DFT results

## MgHfTiO5 in Cmc21
r2SCAN results
mean atomic volume: 12 Å^3/atom

## In4GaAs4N in I4/m
PET-MAD-S 1.6 (machine-learned potential) results
mean atomic volume: 20 Å^3/atom